Compound; Theory; Remark; Result
rhombohedral Pt3Te4 (0001)/orthorhombic YF3 (101) stack; r2SCAN+rVV10 with HSE06 band edges; this method failed a lab check: a barrier's change between two metals on one substrate; "n-type Schottky barrier 4.45 eV; p-type Schottky barrier 5.87 eV"
tetragonal BaZrN2 (001) covered by tetragonal ZnGa2Te4 (100); r2SCAN+rVV10 with HSE06 band edges; -; "hole barrier from ZnGa2Te4 into BaZrN2 0.29 eV; electron barrier from BaZrN2 into ZnGa2Te4 -0.15 eV"
tetragonal WSi2 (101) deposited on α-B6O (10-11); r2SCAN+rVV10; -; "shortest nearest-neighbor distance across the interface 2.06 angstrom; potential step due to the interface dipole -0.28 eV"
In0.25Al0.75P/GaAs0.9375P0.0625 on GaAs(001); HSE06 + SOC; -; "electron barrier from In0.25Al0.75P into GaAs0.9375P0.0625 0.109 eV; hole barrier from In0.25Al0.75P into GaAs0.9375P0.0625 -0.804 eV; calculated energy gap of In0.25Al0.75P 2.049 eV; calculated energy gap of GaAs0.9375P0.0625 1.354 eV"
Au on an AlGaN2 (10-10) substrate; r²SCAN; -; energy per unit interface area 1.69 J/m²
cubic BeSe (110) deposited on cubic CuCl (110); r2SCAN+rVV10; -; "work of separation 0.88 J/m²; distance between the closest film and substrate atoms 2.12 angstrom; interface dipole barrier 0.44 eV"
monoclinic CoGe (100) deposited on tetragonal MoO2 (101); r2SCAN+rVV10; -; "work of separation 2.06 J/m²; shortest nearest-neighbor distance across the interface 1.84 angstrom"
CuAu-I-type MnPt (110) deposited on rhombohedral Sb2TeSe2 (0001); r2SCAN+rVV10; -; shortest nearest-neighbor distance across the interface 2.62 angstrom
crystalline Pd gate on a-Al2O3, with 7 interfacial O atoms per nm²; r²SCAN; a learned potential made the glass; "vacuum work function of the separated metal slab 5.989 eV; W_sep (unrelaxed) 1.751 J/m²"
D8m W5Si3 (101) deposited on cubic HfW2 (111); r2SCAN+rVV10; -; "work of separation 5.90 J/m²; shortest nearest-neighbor distance across the interface 2.52 angstrom; contact potential difference (CPD) -0.74 eV"
Ti on InGaAs2(001); r²SCAN; -; energy per unit interface area -0.89 J/m²
hexagonal Pt2B (0001)/cubic GaP (111)B stack; r2SCAN+rVV10 with HSE06 band edges; this method failed a lab check: a barrier's change between two metals on one substrate; "n-type Schottky barrier 1.48 eV; p-type Schottky barrier 0.73 eV"